{"compound": "Ga4ScAlAs6", "space_group": "Cm, no. 8", "system": "neutral As vacancy (site 4 of 6), 36-atom simulation cell, with respect to the elemental phases", "method": "SevenNet-0 (machine-learned potential)", "formation energy [eV]": 2.19}
{"compound": "MAX-phase Ti2CGe", "system": "neutral Ge vacancy, 32-atom simulation cell, with respect to the elemental phases", "method": "DFT (r2SCAN)", "remark": "doubtful", "formation energy [eV]": 2.29}